Calculated properties

Q: What does DFT-PBEsol give for SrPt3P (space group P4mm)?
A: The C33 is 253.7 GPa, the C44 is 67.92 GPa, the intraband plasma frequency ω_p (isotropic average) is 4.675 eV, the Drude plasma frequency for light polarized in the basal plane is 4.130 eV, the ħω_p,c is 5.608 eV and the orientationally averaged ρλ figure of merit is 12.30 10⁻¹⁶ Ω m².

Q: What does HSE06+D3 give for Zr3S2Se4 (space group R3) (-1% uniaxial strain along [0001])?
A: The computed energy gap is 1.24 eV.